Computed values

aqueous H2SO5 oxidation of Si(OH)2F-CH2SiH3 at its Si-C bond (cluster model of SiC or SiCO), 3 further explicit waters, etchant at 1 mol/L, its parts already together, multistep oxidation | ωB97M-V/C-PCM//B3LYP-D4 (remark: this method missed its lab check; probably too high, as this functional overestimates saddles with a long O-O bond) | effective activation Gibbs energy at 25 °C (maximum rise above the lowest preceding minimum, reactants included) 147.5 kJ mol⁻¹ | log10 k (Eyring, per bond, k in s⁻¹, 25 °C, 1 M preassociated etchant) -13.0
aqueous H2O2/F⁻ oxidation of the Si-C bond in Si(OH)2F-CH3 (a SiCOH low-k cluster model), 3 further explicit waters, etchant at 1 mol/L, its parts already together, multistep oxidation | ωB97M-V/C-PCM//B3LYP-D4 (remark: this method missed its lab check; probably too high, as this functional overestimates saddles with a long O-O bond) | effective activation Gibbs energy at 25 °C (maximum rise above the lowest preceding minimum, reactants included) 141.0 kJ mol⁻¹ | log10 k (Eyring, per bond, k in s⁻¹, 25 °C, 1 M preassociated etchant) -11.9
aqueous oxidation of the Si-Si bond of Si(OSiH3)(SiH3)(OH)-SiH3 (a cluster model of silicon with oxygen) by peracetic acid, 3 further explicit waters, etchant at 1 mol/L, an alternative to the lowest path found, multistep oxidation | LC-ωPBE-D3(BJ)/SMD//B3LYP-D4 (remark: this method missed its lab check) | effective activation Gibbs energy at 25 °C (maximum rise above the lowest preceding minimum, reactants included) 96.8 kJ mol⁻¹
Ge–Si bond oxidation by aqueous H2O2/HF in the GeH(SiH3)2-SiH3 cluster model of SiGe, 3 further explicit waters, etchant at 1 mol/L, its parts already together, multistep oxidation | LC-ωPBE-D3(BJ)/SMD//B3LYP-D4 (remark: this method missed its lab check; ωB97M-V's barriers for Ge and SiGe are far above those from measured etch rates) | effective activation Gibbs energy at 25 °C (maximum rise above the lowest preceding minimum, reactants included) 143.7 kJ mol⁻¹ | log10 k (Eyring, per bond, k in s⁻¹, 25 °C, 1 M preassociated etchant) -12.4
Si(OSiH3)3-NHSiH3 + H2PO4⁻ reaction in water (Si–N cleavage, silicon oxynitride cluster model), 3 further explicit waters, etchant at 1 mol/L, associative path | ωB97M-V/SMD//B3LYP-D4 (remark: this method missed its lab check; ωB97M-V's Si-N barriers are far below those from measured etch rates) | effective activation Gibbs energy at 25 °C (maximum rise above the lowest preceding minimum, reactants included) 65.3 kJ mol⁻¹ | log10(k_Eyring/s⁻¹) per bond at 25 °C with 1 mol/L etchant 1.4 | log10 of the dilute-limit bimolecular TST rate constant per bond in M⁻¹ s⁻¹ at 25 °C 1.4
aqueous oxidation of the Si-Ge bond in Si(OH)3-GeH3, a cluster model of SiGe, by peracetic acid with HF, 3 further explicit waters, etchant at 1 mol/L, its parts already together, multistep oxidation | ωB97M-V/SMD//B3LYP-D4 (remark: this method missed its lab check; ωB97M-V's barriers for Ge and SiGe are far above those from measured etch rates) | effective activation Gibbs energy at 25 °C (maximum rise above the lowest preceding minimum, reactants included) 85.5 kJ mol⁻¹ | log10 k (Eyring, per bond, k in s⁻¹, 25 °C, 1 M preassociated etchant) -2.2
Si-Si bond oxidation by H2SO5 in water (silicon cluster model SiH(OH)2-SiH3), 3 further explicit waters, etchant at 1 mol/L, its parts already together, an alternative to the lowest path found, multistep oxidation | ωB97M-V/SMD//B3LYP-D4 (remark: this method missed its lab check) | effective activation Gibbs energy at 25 °C (maximum rise above the lowest preceding minimum, reactants included) 81.5 kJ mol⁻¹
cluster-model (Si10, H-capped, (100)-like) edge Si(OH)2-Si bond under oxidation by H2O2 with HCl in aqueous solution, 3 further explicit waters, etchant at 1 mol/L, its parts already together, multistep oxidation | r2SCAN-D4/SMD//B3LYP-D4 (remark: this method missed its lab check) | effective activation Gibbs energy at 25 °C (maximum rise above the lowest preceding minimum, reactants included) 57.7 kJ mol⁻¹ | log10 k (Eyring, per bond, k in s⁻¹, 25 °C, 1 M preassociated etchant) 2.7
wet-etch step in which HF in water breaks the Si–Si bond of the SiH3-SiH3 model of silicon, 2 further explicit waters, etchant at 1 mol/L, associative path | DLPNO-CCSD(T)/CBS//B3LYP-D4 plus ωB97M-V/SMD solvation (remark: this method missed its lab check) | effective activation Gibbs energy at 25 °C (maximum rise above the lowest preceding minimum, reactants included) 131.4 kJ mol⁻¹ | log10(k_Eyring/s⁻¹) per bond at 25 °C with 1 mol/L etchant -10.2
H3PO4 attack on an InCl2(H2O)-NHIn(OH)2(H2O) cluster representing InN with In–N bond rupture in aqueous medium, 3 further explicit waters, etchant at 1 mol/L, an alternative to the lowest path found, a path on which the metal first binds the new group | LC-ωPBE-D3(BJ)/SMD//B3LYP-D4 (remark: this method missed its lab check; the metal has fewer neighbors than in many solids, so may react far more easily than its film; the metal may hold too few waters; ωB97M-V's barriers on metals are below measured ones; forms with a further bridge, which can be much lower, were left out) | effective activation Gibbs energy at 25 °C (maximum rise above the lowest preceding minimum, reactants included) 76.3 kJ mol⁻¹
HF attack on a MoO2(OH)-OMoO2OH cluster representing MoO3 with Mo–O bond rupture in aqueous medium, 6 further explicit waters, etchant at 1 mol/L, a path on which the metal first binds the new group | ωB97M-V/C-PCM//B3LYP-D4 (remark: this method missed its lab check; the metal has fewer neighbors than in many solids, so may react far more easily than its film; the metal may hold too few waters; ωB97M-V's barriers on metals are below measured ones; forms with a further bridge, which can be much lower, were left out) | effective activation Gibbs energy at 25 °C (maximum rise above the lowest preceding minimum, reactants included) 62.8 kJ mol⁻¹ | log10(k_Eyring/s⁻¹) per bond at 25 °C with 1 mol/L etchant 1.8
Si–O bond scission in Si(CH3)F2-OSiH3, a molecular model of low-k organosilicate glass, via acidic hydrolysis with H3O⁺ in water, 3 further explicit waters, etchant at 1 mol/L, an alternative to the lowest path found, associative path | DLPNO-CCSD(T)/CBS//B3LYP-D4 plus ωB97M-V/SMD solvation (remark: this method missed its lab check; probably too high, as the hydronium must stay beside the bond) | effective activation Gibbs energy at 25 °C (maximum rise above the lowest preceding minimum, reactants included) 110.8 kJ mol⁻¹